Compound, Case, Method, Remark, Electric quadrupole coupling constant C_Q of the O-17 nucleus [MHz]
amorphous InGaZnO4 (cooled at 3 K/ps), "O atom (bonded to 1 In, 1 Ga and 1 Zn at 1.79 to 2.10 Å), defect-free, quenched sample 3", r²SCAN with semicore states, such values missed their lab check; a learned potential made the glass, 4.70